Computed values

hexagonal WMoC₂ in #187 by r²SCAN -> volume 10 Å³ per atom
trigonal SrPtTeO₆ in #149 by r²SCAN -> volume 14 Å³ per atom